Calculated properties

HSE06 predicts that Na₂Si₂O₅ in Pccn, no. 56 has a calculated band gap of 6.35 eV.
r²SCAN gives the Ti₉O₂N₄(112̄3) surface in P3̄c1, no. 165 a work function of 3.95 eV.
PBEsol predicts that the La₂Au(111) surface in Pnma, no. 62 (remark: perhaps lowered by a distortion) has a surface energy of 0.96 J/m².
r²SCAN gives kesterite Cu₂ZnSiS₄ in I4̄, no. 82 a shear modulus of 39 GPa and a Young's modulus of 101 GPa.